With r2SCAN, we obtain for MgPb2S2Se (Immm) a lowest optical phonon at the zone centre (negative if imaginary) of 37.46 cm⁻¹.